Calculated properties

interstitial F in the subsurface region of the Ru/Si-terminated CsCl-type RuSi(110) surface, 5.5 F/nm² adlayer (4 per cell), weakest-bound atom placed in its most stable position 2.15 to 4.3 Å beneath the surface, all others adsorbed by rev-vdW-DF2 (remark: a host atom moved far off its site; metastable, as a structure with a displaced host atom lies lower) → vibrational frequency of F in the fixed host (lowest of three modes) 192 cm⁻¹, vibrational frequency of F in the fixed host (middle of three modes) 254 cm⁻¹, vibrational frequency of F in the fixed host (highest of three modes) 348 cm⁻¹
elementary step Al(C2H5)2I* → Al(C2H5)I* + C2H5* over Al/Cu-terminated CuAl2(101) (θ phase) by harmonic transition-state theory on rev-vdW-DF2 (remark: this method missed its lab check on barriers; the barrier may be far too high, as the path may not begin at the reactant's lowest pose; no saddle was found on the path) → log10 of the backward rate constant in s⁻¹ (300 °C, per site at unit coverages) 9.4, log10 of the reaction probability per collision from the gas (300 °C) 0.0
β-Si3N4(0001) with NH2 and NH coverages of 6.0 and 6.0 nm⁻², band of the rock of NH2 bonded to Si (3 modes per cell) at the reacting site before the step N-H* + Si(nPr)(OMe)3 → N-Si(nPr)(OMe)2* + MeOH, lateral cell size 1.5 nm² by DFT-PBEsol (remark: not checked against measurements) → infrared intensity (per cell, field normal to the surface) 1.7 km/mol
non-crystalline HfO2 on top of a single WSe2 monolayer, W atom (bonded to 1 H at 2.05 Å and 5 Se at 2.50 to 2.53 Å; bonded to the added H; 3.1 Å into the monolayer WSe2 from the other interface) at a Se vacancy with added 2 H (charge +2; 1.3 Å into the monolayer WSe2 from the interface) in a stack by HSE06 on HSE06+D3(BJ) geometries (remark: one small model of the interface) → intrinsic-atomic-orbital (IAO) charge of W (ground state) 0.37 e
Si dangling bond back-bonded to three O atoms near the interface of SiO2 on Si0.5Ge0.5(001) strained to Si, 3.6 Å into the amorphous SiO2 from interface 2, total charge 0, reaction: Si-H + H2O → Si-OH + H2 by r2SCAN+rVV10 (remark: one path at one site in one model; an end point may not be fully relaxed; not checked against measurements) → energy of the initial state relative to the neutral passivated site alone and H2O in the gas -0.47 eV, energy of the transition state relative to the neutral passivated site alone and H2O in the gas 1.03 eV
wurtzite aluminium nitride, Al vacancy next to Hf substituting for Al, charge -1, spin 1/2, about C1 symmetry, nucleus: Al with 4 N at 1.87 to 1.89 Å, 1.89 Å from the atom with the most spin by r2SCAN on HSE06 geometries → net spin on the atom (in its Voronoi cell) 0.000 electrons
Rh growth on Rh(111) by thermal ALD with Rh(Me-amd)(CO)2–CH3CH2I–H2 cycles, doses: 10 Pa for 2 s then 100 Pa for 10 s then 100 Pa for 10 s, with 5 s purges, Me-amd: N,N'-dimethylacetamidinate by a mean-field microkinetic model on rev-vdW-DF2 (worse than guessing on published processes) (remark: this model missed its lab check; the model has no sink for the precursor's carbon, so any that stays limits growth; no growth of Rh; that may be false, as this functional puts deposition too far uphill) → net Rh growth per cycle (200 °C) 0.0059 atoms/nm²
cubic MgO (magnesium monoxide) [Fm-3m, cubic], interstitial Mn atom, at the energy minimum of the migration path by DFT-HSE06 (remark: a rival form or path lies close; the supercell may bias an open shell's anisotropy; not checked against measurements) → isotropic principal value of the elastic dipole (positive if it expands the crystal) (charge +2, Fermi level at the valence band top) 28.8 eV